compound & symmetry & case & functional & computed band gap [eV] & experimental value \\
\hline
CsRbHCl & R3m, no. 160 & (0001)-plane biaxial strain: -0.8% & evGW0@r2SCAN & 6.14 & - \\
ordered Mg$_{0.5}$Cd$_{0.5}$S$_{0.5}$Se$_{0.5}$ & P3m1, no. 156 & - & HSE06 hybrid DFT & 2.40 & - \\
K$_2$AuH & R$\bar{3}$m, no. 166 & - & DFT-LDA & 2.14 & - \\
SnBrI & C2/m & on the lattice of PbBrI & DD-RSH-CAM & 2.89 & - \\
zinc-blende BeSe & - & - & rev-vdW-DF2 & 2.65 & band gap = 4.0 eV \\
HfSSe & P3m1, no. 156 & - & TASK & 0.80 & - \\
Hf$_2$NiAu & P4mm, no. 99 & - & DFT-LDA & 0.00 & - \\
PdSe$_2$Br$_6$ & P$\bar{1}$, no. 2 & - & evGW@r2SCAN & 2.98 & - \\
fluorite-type PtAl$_2$ & - & +1.2% strain applied along the [111] axis & HSE06 hybrid DFT & 0.00 & unstrained PtAl2 (Fm-3m): band gap = 0 eV (a metal, no gap) \\
CClF3 & Cmc21 & - & MVS & 7.91 & - \\
SnHfO$_3$ & R3m, no. 160 & R3c starting geometry & HSE06 hybrid DFT & 3.74 & - \\
Hf$_5$Co & P4/mmm, no. 123 & - & BEEF-vdW & 0.00 & - \\
rutile GeO$_2$ & - & - & r2SCAN meta-GGA & 2.40 & optical gap = 5.35 eV (rutile, direct-allowed transition) \\
CuIr3 & Cmmm & +2.4% uniaxial strain along [100], other dimensions held & HSE06 hybrid DFT & 0.00 & - \\
Zr$_3$TaC & Pm$\bar{3}$m, no. 221 & at the lattice parameters of Ti$_3$TaC & DFT-LDA & 0.00 & - \\
In2Al5As4P3 & R3m & - & PBE0+SOC & 2.13 & - \\